compound	space group	case	functional	remark	result
a-SiO2 surface at a coverage of 4.1 OH/nm²	-	band of the Si-O stretch of OH bonded to Si (3 modes per cell) at the reacting site before the step O-H* + SiMe3Cl → O-SiMe3* + HCl, slab model with a cell area of 1.5 nm²	r2SCAN+rVV10	such values missed their lab check in r2SCAN+rVV10; one small patch, and a learned potential made the glass	harmonic wavenumber (intensity-weighted mean) 955 cm-1; harmonic wavenumber with D in place of H 946 cm-1
surface-hydroxylated α-Al2O3(0001) with bridge-bonded OH at an areal density of 15.3 nm⁻²	-	band of the O-H stretch of weakly hydrogen-bonded OH bonded to two Al (the lower in wavenumber of 2 such; one mode per cell) at the reacting site before the step O-SiMe3* + ZnEt2 → O-ZnEt* + SiMe3Et (earlier: SiMe3(NMe2) binds at O-H and loses NMe2 as HNMe2), slab model with a cell area of 1.4 nm²	DFT (PBEsol)	such values missed their lab check in r2SCAN+rVV10	harmonic wavenumber 3716 cm-1
diamond-cubic Ge	-	complex formed by an interstitial F atom and a substitutional In dopant (F(i)–In(Ge)), at the measured lattice, charge 0, C1 but nearly Cs symmetry, local vibrational mode: the highest of 2, mainly a stretch of Ge-F	DFT (PBEsol)	the cell may be too small	harmonic wavenumber (64-site cell, one k-point) 496 cm-1
HfZrO4	Pc	complex formed by a W substitutional on Hf and a N substitutional on O (W(Hf)–N(O)), polar orthorhombic phase, Hf and Zr in alternate (001) planes, charge 0, at a 3-fold site of O, C1 symmetry, local vibrational mode: the only one, mainly a stretch of W-N	HSE06 at r2SCAN's lattice	its lab check passed, but had no case like this	harmonic wavenumber 991 cm-1
clean TiO2(110) (rutile)	-	band of the Mo-O stretch of O bonded to Mo and Ti (mixed with the symmetric Mo-O stretch of O bonded to Mo and two Ti; one mode per cell) at the reacting site after the step MoO2Cl2 → MoO2Cl* + Cl*, slab model with a cell area of 1.1 nm²	rev-vdW-DF2	such values missed their lab check in r2SCAN+rVV10; the product may have lower forms	harmonic wavenumber 743 cm-1
zircon (ZrSiO4)	-	complex formed by a P substitutional on Si and a N substitutional on O (P(Si)–N(O)), charge -2, Cs symmetry, local vibrational mode: the 3rd highest of 3, in a phonon gap	PBEsol at r2SCAN's lattice	its lab check passed, but had no case like this	harmonic wavenumber 736 cm-1
zinc-blende ZnS	F-43m	complex formed by an interstitial H atom and an Al substitutional on Zn (H(i)–Al(Zn)), charge 0, C3v symmetry, local vibrational mode: the highest of 5, mainly a stretch of Al-H	PBEsol at r2SCAN's lattice	-	harmonic wavenumber (64-site cell, one k-point) 1580 cm-1
bixbyite In2O3	-	complex formed by a Zn substitutional on In and a Si substitutional on In (Zn(In)–Si(In)), charge 0, C1 symmetry, local vibrational mode: the highest of 4 found about its light atoms, mainly a stretch of O-Si	HSE06 at r2SCAN's lattice	its lab check passed, but had no case like this; the structure may be metastable in r2SCAN	harmonic wavenumber 827 cm-1
bare Ru(0001)	-	band of the antisymmetric C-H stretch of CH3 bonded to N (the 2nd highest in wavenumber of 3 such; 7 modes per cell) at the reacting site after the step Ta(NMe2)5 → Ta(NMe2)4* + NMe2*, 1.0 nm² cell	rev-vdW-DF2	such values missed their lab check in r2SCAN+rVV10; the product may have lower forms	harmonic wavenumber (intensity-weighted mean) 2912 cm-1
baddeleyite (ZrO2)	-	complex formed by a Sr substitutional on Zr and a C substitutional on O (Sr(Zr)–C(O)), charge +2, at a 3-fold site of O, C1 symmetry, local vibrational mode: the highest of 3	RPBE at r2SCAN's lattice	its lab check passed, but had no case like this; the structure may be metastable in r2SCAN	harmonic wavenumber 1272 cm-1
OH-covered monoclinic HfO2(-111) (2.3 terminal OH nm⁻², 2.3 bridging OH nm⁻²)	-	band of the bend of CH bonded to two C and Ru (mixed with the C-C stretch of CH bonded to two C and Ru; the 3rd highest in wavenumber of 6 such; 2 modes per cell) at the reacting site after the step O-H* + RuCp2 → O-Ru(C5H5)* + CpH, slab model with a cell area of 1.3 nm²	r2SCAN+rVV10	such values missed their lab check in r2SCAN+rVV10; the product may have lower forms	harmonic wavenumber (intensity-weighted mean) 1065 cm-1; harmonic wavenumber with D in place of H 783 cm-1
β-Si3N4(0001) with surface densities of 6.0 nm⁻² for NH2 and 6.0 nm⁻² for NH	-	gain peak (mostly the bend of NH bonded to two B and Si) in the infrared difference spectrum (after less before, reacting groups only, field normal to the surface, 20 cm-1 line width) of the step N-H* + B2H6 → N-B2H5* + H2, slab model with a cell area of 1.5 nm²	r2SCAN+rVV10	such values missed their lab check in r2SCAN+rVV10; the product may have lower forms	harmonic wavenumber 1366 cm-1